HSE06 gives the (010) surface of Ga2AlP2Sb in Cm (8.0 Å film) a conduction band minimum below the vacuum level of 3.9 eV.
HSE12s predicts that AlCuNi$_2$(110) in Pmmm (film thickness 4.1 Å) has a near-Fermi-level density of states (DOS, window half-width ≈ 0.2 eV) of 0.325 states/eV per atom.
PBEsol gives Cd-site Mo (Mo$_{\mathrm{Cd}}$) in CdCu$_2$GeTe$_4$ in I$\bar{4}$2m (1/5 substitution) (remark: doubtful: the moment doesn't fit the electron count, so bands are partly filled on this k-mesh) a total spin magnetic moment of the cell of 1.5 μ_B and a highest spin moment of any atom of 0.864 μ_B.
r2SCAN predicts that In-site Au (Au$_{\mathrm{In}}$) in corundum-type In$_2$O$_3$ (1/12 substitution) has a total spin magnetic moment of the cell of 2 μ_B and a highest spin moment of any atom of 0.884 μ_B.
r2SCAN predicts that neutral antisite Ag on the Si sublattice (Ag$_{\mathrm{Si}}$) in AgSrSi in P6$_3$/mmc (24-atom supercell) has a near-Fermi-level density of states (DOS, window half-width ≈ 0.4 eV) of 0.528 states/eV per atom.
HSE06 gives Tl$_3$Cs$_2$Cl$_5$(010) in C2/m (film thickness 6.8 Å) a calculated E$_g$^dir of 3.832 eV.
r²SCAN+SOC gives Ir$_3$Ru in P$\bar{6}$m2 a near-Fermi-level density of states (DOS, window half-width ≈ 0.4 eV) of 1.004 states/eV per atom.
PBEsol predicts that Pt-site Ir (Ir$_{\mathrm{Pt}}$) in Al$_3$NiPt in P3m1 (1/6 substitution) has a substitution energy of 0.4 eV.
LDA gives a neutral Hf vacancy (V$_{\mathrm{Hf}}$) in ZnRuHf$_2$ in P4/mmm (32-atom supercell, referenced to the pure elements) (remark: doubtful: it includes the strain energy of another functional's geometry) a formation energy of 3.3 eV.
PBEsol predicts that a neutral Co vacancy (V$_{\mathrm{Co}}$) (next to 4 Al and 4 Ga) in AlGa$_2$Co$_3$ in P4/mmm (24-atom supercell, referenced to the pure elements) has a formation energy of 0.9 eV.
r2SCAN predicts that Mg-site Sb (Sb$_{\mathrm{Mg}}$) in Zn$_2$MgS$_2$Se in Imm2 (1/9 substitution) has a total spin magnetic moment of the cell of 1 μ_B and a highest spin moment of any atom of 0.280 μ_B.
LDA predicts that neutral antisite Sr on the Ca sublattice (Sr$_{\mathrm{Ca}}$) in Na$_3$Sr$_2$CaSb$_2$Bi in Amm2 (36-atom supercell, referenced to the pure elements) (remark: doubtful: it includes the strain energy of another functional's geometry) has a formation energy of -0.3 eV.
r²SCAN+rVV10 predicts that SnNbS$_2$Se$_2$ in C2/m has a lattice constant a of 6.213 angstrom, a lattice parameter b of 3.586 angstrom, a c of 12.13 angstrom, a crystallographic density D$_x$ of 5.328 g/cm3, a mean nearest-neighbour distance of 2.585 angstrom and an average distance from Sn to its 6 nearest neighbors of 2.554 angstrom.
OFR2 predicts that M-TaYO$_4$(110) (film thickness 14.2 Å) (remark: doubtful: it includes the strain energy of another functional's geometry) has a surface energy per unit area of 1.2 J/m².
BEEF-vdW predicts that Cd-site In (In$_{\mathrm{Cd}}$) (site 1 of 2) in Cd$_3$MgTe$_4$ in I$\bar{4}$2m (1/12 substitution) (remark: doubtful: the moment doesn't fit the electron count, so bands are partly filled on this k-mesh) has a calculated width of the largest electronic gap close to E$_F$ of 0.858 eV and a calculated E$_{LUMO}$ − E$_{HOMO}$ of 0.000 eV.
r2SCAN predicts that GaHf$_4$AsN$_2$ in P$\bar{6}$m2 has a near-Fermi-level density of states (DOS, window half-width ≈ 0.2 eV) of 0.305 states/eV per atom.
r2SCAN predicts that Sn$_3$Au$_2$Pd in R$\bar{3}$c has a near-Fermi-level density of states (DOS, window half-width ≈ 0.4 eV) of 0.345 states/eV per atom.
HSE06 predicts that Al5P2As2Sb in R3m has an average electron effective mass of 0.32 m0.
PBEsol gives RhCrV$_2$Ta$_2$ in Pm a volume of 14 Å³/atom.
PBEsol gives Mn-site Au (Au$_{\mathrm{Mn}}$) in MnKF$_3$ in I4/mcm (1/8 substitution) a total spin magnetic moment of the cell of 4 μ_B and a highest spin moment of any atom of 4.266 μ_B.
HSE06 predicts that BaLi$_2$SiSTe$_2$Se in Cm (remark: doubtful: it includes the strain energy of another functional's geometry) has a mixing energy relative to Li$_2$BaSiSSe$_3$ and Li$_2$BaSiSTe$_3$ in the Cm structure of 9.696 meV/atom.
r2SCAN gives Al-site B (B$_{\mathrm{Al}}$) in Al$_2$CuO$_4$ spinel (1/16 substitution) (remark: doubtful: the result may have an error that comes from the set-up or the analysis) an average nearest-neighbor distance at the 6-coordinate dopant site of 1.864 angstrom.
SOGGA gives the (10-11) surface of NiAu4Sn10 in R-3m (7.9 Å film) a near-Fermi-level density of states (DOS, window half-width ≈ 0.2 eV) of 0.464 states/eV per atom.
r²SCAN+rVV10 predicts that Zn-site In (In$_{\mathrm{Zn}}$) in ZnCa$_3$O in R$\bar{3}$m (1/7 substitution) has a substitution energy of -1.2 eV.
SCAN+rVV10 predicts that Ga$_4$Au$_7$Y$_3$ in P$\bar{1}$ has a near-Fermi-level density of states (DOS, window half-width ≈ 0.4 eV) of 0.431 states/eV per atom.
PBEsol predicts that Au3Ag2BiIn2 in Fmmm (remark: doubtful: the cell and its end members may not have kept one structure) has a mixing energy relative to Au$_3$Ag$_3$In$_2$ and Au$_3$Bi$_3$In$_2$ in the Pmmm structure of 34.08 meV/atom.
r2SCAN gives the (100) surface of V7Sn in I4/mmm (8.5 Å film) a near-Fermi-level density of states (DOS, window half-width ≈ 0.2 eV) of 1.328 states/eV per atom.
PBEsol predicts that W-site Ti (Ti$_{\mathrm{W}}$) in CoRhW$_2$ in I4/mmm (1/16 substitution) has a near-Fermi-level density of states (DOS, window half-width ≈ 0.4 eV) of 0.659 states/eV per atom.
r²SCAN+SOC predicts that Ta$_2$C(10$\bar{1}$0) in P$\bar{3}$1m (film thickness 12.4 Å) has a work function φ of 3.5 eV.
HSEsol predicts that the (010) surface of Fr2Tl3I5 in C2/m (7.6 Å film) has a calculated VBM–CBM gap of 3.3 eV.
HSE06 gives a neutral O vacancy (site 1 of 3) in Ba2Ta2O7 in C2/m (33-atom cell) a mean outward displacement of first-shell atoms from the defect site of -0.294 angstrom and a maximum atomic displacement in the host lattice of 0.508 angstrom.
OFR2 gives In8SiGe3O4 in C2 (remark: doubtful: it includes the strain energy of another functional's geometry) a mixing energy relative to In$_2$GeO and In$_2$SiO in the I$\bar{4}$2d structure of 0.273 meV/atom.